Calculated properties

| crystal | space group | case | method | remark | result |
|---|---|---|---|---|---|
| Fe5Co4(110) | I4/mmm, no. 139 | 5.9-Å-thick slab | PBEsol+DMFT | - | maximum long-time d-shell magnetic moment in the paramagnetic phase 2.498 μ_B; instantaneous d-shell moment (maximum over sites) 2.736 μ_B |
| Fe3CoNi | R3m | - | PBEsol+DMFT | not the ground state | maximum long-time d-shell magnetic moment in the paramagnetic phase 1.522 μ_B; instantaneous d-shell moment (maximum over sites) 2.260 μ_B; quasi-particle mass in units of the bare band mass 2.756 |
| Mg6VFeO8 | P4/mmm, no. 123 | v_O^× defect (next to 2 Fe and 4 Mg), simulation box of 32 atoms | PBEsol+DMFT | - | maximum long-time d-shell magnetic moment in the paramagnetic phase 3.849 μ_B; instantaneous d-shell moment (maximum over sites) 3.875 μ_B |
| Cu3NiV4O14 | P1, no. 1 | - | PBEsol+DMFT | - | maximum long-time d-shell magnetic moment in the paramagnetic phase 1.823 μ_B; instantaneous d-shell moment (maximum over sites) 1.879 μ_B |
| MoNi6Al | P4/mmm, no. 123 | V_Mo^× defect, simulation box of 32 atoms | PBEsol+DMFT | - | maximum long-time d-shell magnetic moment in the paramagnetic phase 0.099 μ_B; instantaneous d-shell moment (maximum over sites) 1.782 μ_B |
| chalcopyrite silver indium disulfide | I-42d, no. 122 | Mo_Ag defect, 1-in-8 replacement | PBEsol+DMFT | - | maximum long-time d-shell magnetic moment in the paramagnetic phase 0.410 μ_B; instantaneous d-shell moment (maximum over sites) 1.606 μ_B |
| CrCo5 | C2/m, no. 12 | - | PBEsol+DMFT | - | maximum long-time d-shell magnetic moment in the paramagnetic phase 0.460 μ_B; instantaneous d-shell moment (maximum over sites) 2.095 μ_B; quasi-particle mass in units of the bare band mass 1.710 |
| CoNi3Au2Cu2N2 | Fmmm, no. 69 | - | PBEsol+DMFT | - | maximum long-time d-shell magnetic moment in the paramagnetic phase 1.197 μ_B; instantaneous d-shell moment (maximum over sites) 1.647 μ_B |
| AgRhF5 | C2/c, no. 15 | - | PBEsol+DMFT | - | maximum long-time d-shell magnetic moment in the paramagnetic phase 0.039 μ_B; instantaneous d-shell moment (maximum over sites) 0.894 μ_B |
| BaSi4O9 | P-6c2 | Cu substituting for Si (6-fold site), 1 in 8 | PBEsol+DMFT | - | maximum long-time d-shell magnetic moment in the paramagnetic phase 0.613 μ_B; instantaneous d-shell moment (maximum over sites) 1.067 μ_B |
| Fe7Al | I4/mmm, no. 139 | - | PBEsol+DMFT | - | maximum long-time d-shell magnetic moment in the paramagnetic phase 2.208 μ_B; instantaneous d-shell moment (maximum over sites) 2.537 μ_B |
| beta-cobalt monoaluminide | - | As_Al defect, 6.25% As doping | PBEsol+DMFT | - | maximum long-time d-shell magnetic moment in the paramagnetic phase 0.216 μ_B; instantaneous d-shell moment (maximum over sites) 1.330 μ_B |
| Fe6Co2Pd3Ni | P4mm | Cr substituting for Fe (site 3 of 6), 16.7% Cr | PBEsol+DMFT | - | maximum long-time d-shell magnetic moment in the paramagnetic phase 2.629 μ_B; instantaneous d-shell moment (maximum over sites) 2.820 μ_B |
| TiVW4N6 | Pm, no. 6 | C_i^× defect, simulation box of 24 atoms | PBEsol+DMFT | - | maximum long-time d-shell magnetic moment in the paramagnetic phase 0.149 μ_B; instantaneous d-shell moment (maximum over sites) 1.709 μ_B |
| TaNbCo3Al3 | P4mm, no. 99 | - | PBEsol+DMFT | - | maximum long-time d-shell magnetic moment in the paramagnetic phase 0.350 μ_B; instantaneous d-shell moment (maximum over sites) 1.743 μ_B |
| Ni2Mo3O8 | P6_3mc, no. 186 | Sb_Mo defect, 1-in-6 replacement | PBEsol+DMFT | - | maximum long-time d-shell magnetic moment in the paramagnetic phase 1.919 μ_B; instantaneous d-shell moment (maximum over sites) 1.948 μ_B |
| Sc2Co3Al | R-3m, no. 166 | B_i^× defect, simulation box of 24 atoms | PBEsol+DMFT | - | maximum long-time d-shell magnetic moment in the paramagnetic phase 0.222 μ_B; instantaneous d-shell moment (maximum over sites) 1.418 μ_B |
| Ti8C2N(001) | C2/m, no. 12 | 13.4-Å-thick slab | PBEsol+DMFT | - | maximum long-time d-shell magnetic moment in the paramagnetic phase 0.367 μ_B; instantaneous d-shell moment (maximum over sites) 1.624 μ_B; quasi-particle mass in units of the bare band mass 1.261 |
| CaV2O5 | P2_1/m, no. 11 | - | PBEsol+DMFT | - | maximum long-time d-shell magnetic moment in the paramagnetic phase 0.997 μ_B; instantaneous d-shell moment (maximum over sites) 1.579 μ_B |
| VGeSb | P4/nmm | (100) surface, 5.4 Å film | PBEsol+DMFT | - | maximum long-time d-shell magnetic moment in the paramagnetic phase 2.021 μ_B; instantaneous d-shell moment (maximum over sites) 2.671 μ_B |
| Pt3Ni | - | (100)-oriented slab, ~8 Å thick, outermost Ni replaced by W | PBEsol+DMFT | - | maximum long-time d-shell magnetic moment in the paramagnetic phase 0.320 μ_B; instantaneous d-shell moment (maximum over sites) 1.046 μ_B; quasi-particle mass in units of the bare band mass 1.227 |
| Ti2MnIr2CoAl2 | P-4m2, no. 115 | Fe_Mn defect, 1-in-4 replacement | PBEsol+DMFT | - | maximum long-time d-shell magnetic moment in the paramagnetic phase 0.566 μ_B; instantaneous d-shell moment (maximum over sites) 1.964 μ_B |
| PtNi3 | I4/mmm, no. 139 | - | PBEsol+DMFT | - | maximum long-time d-shell magnetic moment in the paramagnetic phase 0.333 μ_B; instantaneous d-shell moment (maximum over sites) 1.057 μ_B; quasi-particle mass in units of the bare band mass 2.015 |
| W2TiSi2C5 | P3m1, no. 156 | - | PBEsol+DMFT | - | maximum long-time d-shell magnetic moment in the paramagnetic phase 0.105 μ_B; instantaneous d-shell moment (maximum over sites) 1.472 μ_B |
| Co3Se4O10Cl2 | C2/m, no. 12 | Fe_Co defect (site 2 of 2), 1-in-6 replacement | PBEsol+DMFT | - | maximum long-time d-shell magnetic moment in the paramagnetic phase 3.848 μ_B; instantaneous d-shell moment (maximum over sites) 3.868 μ_B |
| Ca2Fe2Ge2N | C2/m, no. 12 | - | PBEsol+DMFT | - | maximum long-time d-shell magnetic moment in the paramagnetic phase 0.276 μ_B; instantaneous d-shell moment (maximum over sites) 1.818 μ_B; quasi-particle mass in units of the bare band mass 1.346 |
| CaMnSb2(101) | P4/nmm, no. 129 | 11.9-Å-thick slab | PBEsol+DMFT | not the ground state | maximum long-time d-shell magnetic moment in the paramagnetic phase 3.422 μ_B; instantaneous d-shell moment (maximum over sites) 3.576 μ_B |
| WNi2(110) | Immm, no. 71 | 4.2-Å-thick slab | PBEsol+DMFT | - | maximum long-time d-shell magnetic moment in the paramagnetic phase 0.085 μ_B; instantaneous d-shell moment (maximum over sites) 1.045 μ_B; quasi-particle mass in units of the bare band mass 1.264 |
| Nb3VN4 | P3m1, no. 156 | - | PBEsol+DMFT | - | maximum long-time d-shell magnetic moment in the paramagnetic phase 0.487 μ_B; instantaneous d-shell moment (maximum over sites) 1.823 μ_B |
| CaNb6Sn6 | P6/mmm, no. 191 | In_Sn defect (site 1 of 3), 1-in-12 replacement | PBEsol+DMFT | - | maximum long-time d-shell magnetic moment in the paramagnetic phase 0.120 μ_B; instantaneous d-shell moment (maximum over sites) 1.747 μ_B |
| VMoO5 | Cm | N substituting for O (next to 1 Mo), 1 in 20 | PBEsol+DMFT | - | maximum long-time d-shell magnetic moment in the paramagnetic phase 0.572 μ_B; instantaneous d-shell moment (maximum over sites) 1.578 μ_B |
| Mg2CoSn(0001) | P6_3/mmc, no. 194 | 8.6-Å-thick slab | PBEsol+DMFT | - | maximum long-time d-shell magnetic moment in the paramagnetic phase 0.184 μ_B; instantaneous d-shell moment (maximum over sites) 1.325 μ_B; quasi-particle mass in units of the bare band mass 1.356 |